When GdO(OH) in Pca21 is calculated with r²SCAN, the net magnetic moment is 0.00 μB per atom.
We ran r²SCAN+rVV10 on Li5Pd6In5 in P-1, No. 2 and found that its net magnetic moment is 0.00 μB per atom.
We ran r²SCAN on Sr2InRuO6 in P4_2/n, No. 86 and found that its net magnetic moment is 0.00 μB per atom.
We ran r²SCAN on Y2Fe9Al8 in R-3m, No. 166 and found that its net magnetic moment is 1.02 μB per atom.
We ran r²SCAN on TiMnPdAl in F-43m, No. 216 and found that its net magnetic moment is 0.00 μB per atom.
We ran r²SCAN on YNi4CuSi3 in Cmcm, No. 63 and found that its net magnetic moment is 0.00 μB per atom.
We ran r²SCAN+U on MnInF3 in Pm-3m, No. 221 and found that its net magnetic moment is 0.00 μB per atom.
When KV2HO2 in P-3m1, No. 164 is calculated with r²SCAN, the net magnetic moment is 0.00 μB per atom.